With r2SCAN, we obtain for CsSnGaF6 (P1) (-2.4% uniaxial strain along [001]) (remark: doubtful) an energy relative to the unstrained cell of 0.467 meV/atom and a uniaxial stress, positive in tension of -0.346 GPa.
With SevenNet-0+D3(BJ) (machine-learned potential), we obtain for trigonal KMgPCl6 (P312, No. 149) ((10-10) biaxial strain, ε = +1.2%) an energy relative to the unstrained cell of -45.17 meV/atom and a mean in-plane stress, positive in tension of -0.134 GPa.